Computed values

MoSb₂Se [P2₁/c]
functional: r²SCAN
formation energy: -0.31 eV atom⁻¹

ErCrF₆ [Fm3̄m]
functional: r2SCAN+U
formation energy: -3.76 eV atom⁻¹

Sc₃Zn₃O [Fd3̄m]
functional: r²SCAN
formation energy: -1.24 eV atom⁻¹

Sr5Sn2P6 [Pbam]
functional: HSE
formation energy: -0.96 eV atom⁻¹

mitrofanovite Pt3Te4 [R-3m]
functional: r2SCAN+D4
formation energy: -0.41 eV atom⁻¹

LuNiGa [Pnma]
functional: r²SCAN
formation energy: -0.67 eV atom⁻¹

Rh₅GeSi₂ [Pbam]
functional: r²SCAN
formation energy: -0.65 eV atom⁻¹

SrCu₂₃O₂₄ [P1̄]
functional: r2SCAN+U
formation energy: -0.88 eV atom⁻¹

Tm3Cu3Bi4 [I-43d]
functional: r²SCAN
formation energy: -0.54 eV atom⁻¹

SrSn₃O₄ [P6̄2c]
functional: HSE
formation energy: -1.66 eV atom⁻¹

Mg2Pd2Si [C2/c]
functional: r²SCAN
formation energy: -0.61 eV atom⁻¹

II-Ni₄Nb₂O₉
functional: GGA-PBEsol
formation energy: -1.61 eV atom⁻¹